rev-vdW-DF2 gives the band of the bend of OH bonded to Si (mixed with the Si-O stretch of OH bonded to Si; motion of the slab's own bonds; 2 modes per cell) at the reacting site after the step O-MoOCl3* + H → O-MoOCl2* + HCl (earlier: MoOCl4 binds at O-H and loses Cl as HCl) on hydroxylated (101) face of α-cristobalite SiO2 with 4.9 OH nm⁻² present as single silanols (1.6 nm² cell) (remark: not checked against measurements; the product may have lower forms) an integrated IR absorption intensity per cell, polarised along the surface normal of 260 km/mol.
DFT-PBEsol predicts that the band of the O-C stretch of CH3 bonded to O (the lower in wavenumber of 2 such; one mode per cell) at the reacting site after the step Si-H* + Hf(OMe)4 → Si-Hf(OMe)3* + MeOH on H-passivated Si(100)-2×1 surface made up of H–Si–Si–H dimers (1.2 nm² cell) (remark: not checked against measurements; the product may have lower forms) has an integrated IR absorption intensity per cell, polarised along the surface normal of 2.4 km/mol.
HSE06-D3(BJ) predicts that the band of the bend of CH bonded to two C and Ru (the 4th highest in wavenumber of 4 such; 5 modes per cell) at the reacting site after the step N-H* + RuCp2 → N-Ru(C5H5)* + CpH on β-Si3N4(0001) with 6.0 NH2 and 6.0 NH per nm² (1.5 nm² cell) (remark: not checked against measurements; the product may have lower forms) has an integrated IR absorption intensity per cell, polarised along the surface normal of 46 km/mol.
rev-vdW-DF2 gives the band of the O-H stretch of hydrogen-bonded OH bonded to two Hf (2 modes per cell) at the reacting site before the step O-H* + Si(nPr)Cl3 → O-Si(nPr)Cl2* + HCl on hydroxylated m-HfO2(-111) with 2.3 terminal and 2.3 bridging OH groups per nm² (1.3 nm² cell) (remark: not checked against measurements) an integrated IR absorption intensity per cell, polarised along the surface normal of 74 km/mol.